Relaxed structures from a DFT study of Ag on Ga's site in GaN (P63mc)

They can include metastable forms, forms that only their symmetry keeps from distorting, and reference structures, such as a clean host or a free molecule. Many lattices were held, and may come from another functional. Learned potentials proposed many of the starting structures, and made any amorphous part.

A supercell with the defect (1 Ag, 77 Ga and 78 N atoms, net moment 2 μB), relaxed in HSE06:
156
Lattice="11.1438 -2.7574 5.1846 -1.592 -8.2721 10.3692 6.3679 -5.5148 -10.3692" pbc="T T T"
N 7.967 -6.452 -8.41
Ga 6.37 -7.356 -7.772
N 6.367 -7.351 -5.822
N 9.55 -7.358 -5.821
N 12.723 -7.35 -5.825
N 4.769 -4.601 -5.813
Ga 6.373 -9.189 -5.187
Ga 4.774 -6.439 -5.178
Ga 7.959 -6.44 -5.179
Ga 11.133 -6.432 -5.184
N 6.376 -9.185 -3.24
N 9.551 -9.193 -3.228
N 12.735 -9.19 -3.232
N 15.919 -9.197 -3.23
N 4.775 -6.438 -3.228
N 7.961 -6.433 -3.229
N 11.14 -6.434 -3.232
N 3.185 -3.684 -3.231
N 6.368 -3.678 -3.235
Ga 4.768 -10.075 -2.602
Ga 7.956 -10.114 -2.592
Ga 11.143 -10.111 -2.593
Ga 14.323 -10.114 -2.594
Ga 6.37 -7.352 -2.588
Ga 9.55 -7.355 -2.591
Ga 12.728 -7.353 -2.592
Ga 15.89 -7.37 -2.58
Ga 4.779 -4.599 -2.593
Ga 7.96 -4.594 -2.595
N 6.545 -13.02 -0.688
N 4.736 -9.874 -0.692
N 7.951 -10.118 -0.636
N 11.144 -10.109 -0.639
N 14.326 -10.106 -0.643
N 9.553 -7.355 -0.638
N 12.735 -7.351 -0.641
N 3.154 -7.299 -0.639
N 6.386 -7.324 -0.638
N 4.791 -4.604 -0.64
N 7.968 -4.587 -0.642
N 11.145 -4.599 -0.645
N 3.217 -1.887 -0.639
Ga 7.987 -11.964 0.001
Ag 4.84 -11.908 -0.047
Ga 11.159 -11.947 0
Ga 14.328 -11.944 -0.008
Ga 6.37 -9.163 0
Ga 9.547 -9.195 -0.002
Ga 12.734 -9.189 -0.001
Ga 4.777 -6.436 -0.005
Ga 7.97 -6.421 0
Ga 11.143 -6.436 -0.001
Ga 14.324 -6.434 0.004
Ga 3.198 -3.703 0
Ga 6.374 -3.677 -0.002
Ga 1.624 -0.981 0.005
N 14.313 -11.936 1.936
N 12.729 -9.187 1.95
N 9.556 -3.682 1.943
N 9.553 -14.708 1.952
N 7.965 -11.952 1.956
N 11.144 -11.946 1.954
N 3.173 -9.177 1.958
N 6.369 -9.186 1.955
N 9.546 -9.193 1.952
N 1.583 -6.429 1.957
N 4.776 -6.435 1.953
N 7.963 -6.431 1.955
N 11.141 -6.437 1.952
N 3.188 -3.687 1.956
N 6.372 -3.676 1.954
N 4.779 -11.949 2.127
Ga 6.401 -12.896 2.603
Ga 9.558 -12.87 2.591
Ga 12.737 -12.861 2.589
Ga 4.769 -10.069 2.602
Ga 7.956 -10.113 2.591
Ga 11.14 -10.107 2.59
Ga 14.32 -10.103 2.596
Ga 9.551 -7.355 2.59
Ga 12.733 -7.352 2.592
Ga 3.179 -7.341 2.594
Ga 6.371 -7.347 2.591
Ga 1.591 -4.593 2.593
Ga 4.781 -4.598 2.593
Ga 7.964 -4.594 2.591
Ga 11.147 -4.6 2.588
Ga 3.193 -1.851 2.595
Ga 6.37 -1.837 2.588
N 14.179 -15.71 4.489
N 9.548 -12.867 4.547
N 12.726 -12.853 4.545
N 1.595 -10.112 4.545
N 7.954 -10.112 4.546
N 11.133 -10.105 4.546
N 3.184 -7.35 4.547
N 6.365 -7.355 4.546
N 9.548 -7.356 4.546
N 12.729 -7.342 4.546
N 1.594 -4.594 4.545
N 4.778 -4.596 4.547
N 7.954 -4.607 4.546
N 11.147 -4.606 4.544
N 6.374 -12.874 4.557
N 4.772 -10.103 4.557
Ga 12.705 -14.679 5.194
Ga 4.775 -11.95 5.178
Ga 7.96 -11.947 5.188
Ga 11.133 -11.94 5.184
Ga 14.294 -11.89 5.187
Ga 3.179 -9.187 5.19
Ga 6.367 -9.191 5.188
Ga 9.544 -9.192 5.185
Ga 12.715 -9.17 5.187
Ga 1.594 -6.431 5.182
Ga 4.776 -6.433 5.184
Ga 7.956 -6.443 5.185
Ga 11.138 -6.439 5.185
Ga 3.185 -3.68 5.187
Ga 6.368 -3.675 5.183
Ga 9.557 -3.713 5.194
N 12.73 -14.702 7.14
N 7.96 -11.946 7.141
N 11.141 -11.947 7.139
N 3.182 -9.192 7.142
N 6.369 -9.192 7.141
N 9.549 -9.191 7.139
N 1.601 -6.433 7.131
N 4.778 -6.433 7.136
N 7.96 -6.436 7.138
N 11.141 -6.434 7.14
Ga 9.55 -12.868 7.774
Ga 12.734 -12.862 7.78
Ga 1.595 -10.12 7.781
Ga 4.775 -10.113 7.775
Ga 7.961 -10.108 7.78
Ga 11.14 -10.109 7.779
Ga 0.022 -7.377 7.767
Ga 3.188 -7.353 7.779
Ga 6.367 -7.353 7.773
Ga 9.552 -7.354 7.779
N 4.785 -10.114 9.728
N 7.968 -10.105 9.736
N 11.145 -10.111 9.734
N 3.218 -7.358 9.731
N 6.376 -7.351 9.723
N 9.556 -7.351 9.733
Ga 11.144 -11.955 10.362
Ga 7.966 -11.948 10.36
Ga 3.19 -9.199 10.364
Ga 6.369 -9.187 10.36
Ga 9.559 -9.186 10.376
N 11.146 -11.969 12.307
N 6.364 -9.184 12.313
N 9.562 -9.184 12.343
Ga 7.957 -10.111 12.92
